{"formula": "gas-phase dissociative ionization e⁻ + AsH2(OiPr) → AsH2⁺ + OiPr + 2 e⁻", "xc": "CCSD(T)//ωB97X-D3(BJ)", "remark": "not checked against measurements", "thermodynamic threshold (T = 0 K) [eV]": 12.27}
{"formula": "gas-phase dissociative ionization e⁻ + SiCl2(thf) → SiCl(thf) + Cl⁺ + 2 e⁻", "case": "thf: tetrahydrofuran", "xc": "ωB97M-V//ωB97X-D3(BJ)", "remark": "not checked against measurements", "thermodynamic threshold (T = 0 K) [eV]": 17.54}
{"formula": "the gas-phase dissociative electron attachment e⁻ + Co(MeCp)(CO)2 → Co(CO)2⁻ + MeCp", "xc": "r2SCAN-D4//ωB97X-D3(BJ)", "remark": "not checked against measurements; the double hybrid and the other functionals disagree; a ground state's spin is unsure", "thermodynamic threshold (T = 0 K) [eV]": 2.71}
{"formula": "gas-phase dissociative ionization e⁻ + V(O)Me → VO⁺ + CH3 + 2 e⁻", "xc": "B2GP-PLYP-D3(BJ)//ωB97X-D3(BJ)", "remark": "not checked against measurements", "thermodynamic threshold (T = 0 K) [eV]": 9.47}
{"formula": "gas-phase dissociative electron attachment e⁻ + Ni(C2Me2)(CO)2 → Ni(CO)2⁻ + MeC≡CMe", "case": "C2Me2: 2-butyne", "xc": "PBE0-D3(BJ)//ωB97X-D3(BJ)", "remark": "not checked against measurements; the double hybrid and the other functionals disagree", "thermodynamic threshold (T = 0 K) [eV]": 0.94}
{"formula": "the gas-phase dissociative ionization e⁻ + InH2(SiMe3) → InH2⁺ + SiMe3 + 2 e⁻", "xc": "B2GP-PLYP-D3(BJ)//ωB97X-D3(BJ)", "remark": "not checked against measurements", "thermodynamic threshold (T = 0 K) [eV]": 9.35}
{"formula": "the gas-phase dissociative electron attachment e⁻ + IrO2Br → IrOBr⁻ + O", "xc": "CCSD(T)//ωB97X-D3(BJ)", "remark": "not checked against measurements; a large triples correction; a ground state's spin is unsure; spin-contaminated", "thermodynamic threshold (T = 0 K) [eV]": 2.38}
{"formula": "the gas-phase dissociative ionization e⁻ + MoH2Cl → MoH2 + Cl⁺ + 2 e⁻", "xc": "CCSD(T)//ωB97X-D3(BJ)", "remark": "not checked against measurements", "thermodynamic threshold (T = 0 K) [eV]": 16.81}
{"formula": "the gas-phase dissociative ionization e⁻ + BH(PH3) → B(PH3) + H⁺ + 2 e⁻", "xc": "PBE0-D3(BJ)//ωB97X-D3(BJ)", "remark": "not checked against measurements; a ground state's spin is unsure", "thermodynamic threshold (T = 0 K) [eV]": 17.67}
{"formula": "dipolar dissociation (DD) channel e⁻ + MoOCl(OH) → [OH]⁻ + [MoOCl]⁺ + e⁻ (gas phase)", "xc": "r2SCAN-D4//ωB97X-D3(BJ)", "remark": "not checked against measurements", "thermodynamic threshold (T = 0 K) [eV]": 11.28}
{"formula": "gas-phase dissociative electron attachment e⁻ + GeMe3(NEtMe) → GeMe3 + NEtMe⁻", "xc": "r2SCAN-D4//ωB97X-D3(BJ)", "remark": "not checked against measurements", "thermodynamic threshold (T = 0 K) [eV]": 2.39}
{"formula": "the gas-phase dissociative ionization e⁻ + AlHMeCl → AlHMe + Cl⁺ + 2 e⁻", "xc": "r2SCAN-D4//ωB97X-D3(BJ)", "remark": "not checked against measurements", "thermodynamic threshold (T = 0 K) [eV]": 18.16}
{"formula": "F-loss channel forming BFCl⁻ in DEA to gaseous BF₂Cl", "xc": "CCSD(T)//ωB97X-D3(BJ)", "remark": "not checked against measurements", "thermodynamic threshold (T = 0 K) [eV]": 5.81}
{"formula": "process TeH(CF₃)(g) + e⁻ → Te(CF₃)(g) + H⁺(g) + 2e⁻", "xc": "r2SCAN-D4//ωB97X-D3(BJ)", "remark": "not checked against measurements", "thermodynamic threshold (T = 0 K) [eV]": 16.31}
{"formula": "the gas-phase ion-pair formation e⁻ + GeCl(OH)3 → Ge(OH)3⁺ + Cl⁻ + e⁻", "xc": "ωB97M-V//ωB97X-D3(BJ)", "remark": "not checked against measurements", "thermodynamic threshold (T = 0 K) [eV]": 8.20}
{"formula": "Si(OH)₂ + O⁻ channel of DEA to gaseous SiO(OH)₂", "xc": "CCSD(T)//ωB97X-D3(BJ)", "remark": "not checked against measurements", "thermodynamic threshold (T = 0 K) [eV]": 4.32}